DFT results

amorphous Ga-Zn oxide (Ga:Zn = 2:1), Zn atom (neighbours O at 1.92, 1.98 and 2.08 Å; H at 1.75 Å; nearest metal Zn at 2.95 Å; 1.75 Å from the defect) at an O vacancy with one H 3.0 Å away (charge -1; as H on metal; the missing O was bonded to 2 Ga and 2 Zn; the metals nearest to the vacant site are Ga at 1.1 Å, Ga at 1.7 Å, Zn at 2.5 Å, Ga at 3.2 Å and Zn at 3.4 Å) / r2SCAN ΔSCF (remark: not checked against measurements; a learned potential made the glass; metals trap two of the electrons; includes a lasting rearrangement of the glass; without the cell's charged background, about 0.2 eV higher per unit of positive charge) / Zn 2p XPS binding energy shift vs. the mean over Zn atoms in the defect-free film 0.05 eV
Ta2C [P-3m1], N_i, ground-state configuration, N adjacent to 6 Ta and 2 C, for NH3 reacting to give dissolved N and free H2 / PBEsol on rescaled r2SCAN geometries (remark: not checked against measurements) / solution energy without ZPE correction -0.42 eV / zero-point-corrected dissolution energy (zero-point term from r²SCAN) -0.82 eV
amorphous indium zinc oxide with an atomic In:Zn ratio of 1:1, nearest metal to an H on metal at an O vacancy holding one H (charge +1) / DFT (r2SCAN) (remark: such values missed their lab check; a learned potential made the glass; some sites aren't minima in HSE06; some sites include a lasting rearrangement of the glass) / zinc-67 quadrupolar coupling magnitude C_Q averaged across 14 sites where the atom is zinc 19.8 MHz / lowest absolute value of C_Q(⁶⁷Zn) across 14 Zn-occupied sites 10.7 MHz / largest absolute ⁶⁷Zn NQCC (C_Q) of 14 sites with Zn in that position 31.6 MHz / ⁶⁷Zn NQCC (C_Q) magnitude scatter (1σ, N = 14 Zn sites) 7.1 MHz
the reaction Ir(cyclo[CCH2CH2CHCHCH2CH2CH])(MeCp)* → Ir(MeCp)* + cyclo[CCH2CH2CHCHCH2CH2CH]* on Ir(100) / harmonic transition-state theory on rev-vdW-DF2 (remark: this method missed its lab check on barriers; a much lower path may exist; no saddle, and the path may rise further) / log10 of the reverse rate coefficient in s⁻¹ per surface site at 300 °C, for unit coverages of the reacting species -0.5
GaN in the NaCl (B1) structure containing 12.5% zinc and 12.5% tin on the metal sites, stress-free, Ga36Zn6Sn6N48 SQS supercell, one configuration / r2SCAN+rVV10 (remark: this method missed its lab check) / relative energy with respect to the wurtzite phase 726.9 meV per formula unit
freestanding (110)-oriented ZrO2 thin film 8 cation layers thick, cut from the ferroelectric orthorhombic Pca2_1 phase, polar axis [001], replacements of 3 O by 2 N, 1 per side per 37 Å² cell / HSE06 on r2SCAN+rVV10 geometries (remark: not checked against measurements) / change in ionization potential relative to the bare film (from the bulk VBM, averaged over both surfaces) -0.61 eV
a single Ru adatom at a B step (with a triangular microfacet) of Ag(111) / transition-state theory on PBEsol with r2SCAN+rVV10's prefactor (remark: the same calculation in r2SCAN+rVV10 missed its lab check on barriers; the adatom is metastable, as it's lower once it enters or rearranges the surface) / Γ_hop per path for step descent at 25 °C 0.051 s⁻¹ / Γ_hop per path for step descent at 100 °C 27 s⁻¹ / Γ_hop per path for step descent at 250 °C 34000 s⁻¹ / Γ_hop per path for step descent at 400 °C 1.8e+06 s⁻¹
ZrHfO4 [Pc], C_O-La_Hf complex, polar orthorhombic phase, Hf and Zr in alternate (001) planes, charge 0, spin 1/2, on the O site with 2 Hf and 2 Zr at a mean 2.19 Å, about C1 symmetry, nucleus: Hf with 6 O at 2.00 to 2.30 Å and 1 C at 2.17 Å, 2.17 Å from the atom with the most spin / DD-PBE0 on HSE06 geometries (remark: this charge is never the stable one; the isotropic part lacks core polarization) / A_iso(¹⁷⁷Hf) 3.63 MHz / ¹⁷⁷Hf anisotropic hyperfine parameter b (A∥ = a + 2b) 2.06 MHz
amorphous In-Ga oxide (In:Ga = 3:1), In atom (bonded to 6 O; 2.74 Å from the defect) at interstitial H (charge +1; as a hydroxyl; nearest metals Ga at 2.2 Å, In at 2.6 Å, In at 2.6 Å, In at 2.7 Å and In at 2.7 Å) / LAK on r2SCAN geometries (remark: such values missed their lab check, which had only other elements; a learned potential made the glass) / QCC C_Q for In-115 271 MHz
amorphous In-Ga-Zn oxide (In:Ga:Zn = 1:3:6), O atom (bonded to 1 Ga and 3 Zn; 2.86 Å from the defect) at an O vacancy holding one H (charge -1; as H on metal; the missing O was bonded to 1 Ga and 2 Zn; nearest metals Ga at 1.8 Å, Zn at 1.9 Å, Zn at 2.5 Å, Ga at 2.9 Å and Zn at 3.4 Å) / LAK on r2SCAN geometries (remark: such values missed their lab check; a learned potential made the glass; it may ionize in a larger cell; metals trap two of the electrons, and in HSE06 such forms are almost never as stable as charge +1) / C_Q (e²qQ/h) of ¹⁷O -1.93 MHz
water-induced Si–O bond rupture facilitated by aqueous H3PO4 in the organosilicate low-k model compound Si(CH3)F2-OSiH3, 3 additional explicit water molecules, 1 M etchant, associative mechanism / LC-ωPBE-D3(BJ)/SMD//B3LYP-D4 (remark: this method missed its lab check) / G(reactant complex) − G(separated reactants) at 25 °C 22.4 kJ/mol / ΔG of TS1 for Si-O bond formation at 25 °C with respect to the separate reactants 58.4 kJ/mol / Gibbs free energy of the first intermediate (adduct) relative to the separated reactants at 25 °C 48.4 kJ/mol / G_rel of intermediate 2 (adduct, 25 °C, reference: reactants at infinite separation) 54.0 kJ/mol / Gibbs energy ΔG at 25 °C of transition state 3 (silicon–oxygen bond cleavage accompanied by hydrogen transfer) referenced to infinitely separated reactants 54.5 kJ/mol / G_rel of the product complex (25 °C, reference: infinitely separated reactants) 35.4 kJ/mol
distorted, bare (100) slab of cubic TaN, surface N atom (bonded to 5 Ta, and to Co of the adsorbate; 0.5 Å below the adsorbate-free surface's top heavy atom) beside intact adsorbed CoCp2, at a coverage of 0.65/nm² / RPBE ΔSCF on r2SCAN+rVV10 geometries (remark: its lab check passed, but had no case like this; the thin slab distorts; the surface is metastable, as it has a lower form; partly dissociated, with a bond stretched by over 18%; the slab is probably too thin, so it may be 0.4 eV off) / N 1s binding energy (referenced to the Fermi level, calibrated to one measured line) 397.75 eV / N 1s relative binding energy (substrate line set to zero) -0.70 eV
amorphous mixed oxide of indium, gallium and zinc in the atomic proportions 1:3:2, O atom (bonded to 1 In, 1 Ga and 2 Zn; 2.88 Å from the defect) at an O vacancy (charge +2; the missing O was bonded to 2 Ga and 1 Zn; nearest metals Ga at 1.9 Å, Zn at 2.1 Å, Ga at 2.6 Å, Ga at 3.2 Å and Zn at 3.3 Å) / DFT (r2SCAN) (remark: such values missed their lab check; a learned potential made the glass) / C_Q (e²qQ/h) of ¹⁷O 2.71 MHz / η (EFG) 0.62
amorphous mixed oxide of indium, gallium and zinc in the atomic proportions 1:4:1, O atom (neighbours Ga at 1.91 Å (which has 5 O), Zn at 2.03 Å (5 O), Zn at 2.06 Å (4 O), In at 2.11 Å (6 O)), defect-free quenched configuration #7, spectral broadening 1 eV, measured ZnO peak used as the energy calibration standard / r2SCAN with half a core hole (remark: such values missed their lab check; a learned potential made the glass) / O K-edge onset energy (σ = 0.25 Mb) 532.19 eV / center of gravity of the O K-edge absorption from 528 to 548 eV 539.14 eV / photon energy of the 1st of 3 absorption maxima at the oxygen K edge 533.4 eV / energy of the 2nd of 3 peaks in the O K-edge XANES 537.6 eV / hν at O K-edge XAS peak 3 of 3 539.3 eV
wurtzite GaN [P63mc], Ca on Ga's site next to F on N's site, charge +1, atom: N with 3 Ga at 1.89 to 1.90 Å and 1 Ca at 2.21 Å, 2.2 Å from the defect / r2SCAN ΔSCF (remark: such values missed their lab check) / N 1s BE shift vs. pristine crystal -0.59 eV / N 1s initial-state CLS vs. defect-free bulk -0.70 eV / ΔE_B(N 1s) due to final-state effects (vs. the pristine host) 0.11 eV
Sn_B-doped cubic BN (F-43m) at 6.25% B-site occupancy (5.3×10^21 cm^-3), neutral dopants arranged periodically, fixed undoped r2SCAN cell, without spin-orbit interaction / TASK on r2SCAN geometries (remark: not checked against measurements; the Fermi level is uncertain) / penetration of the Fermi level into the conduction band 1.022 eV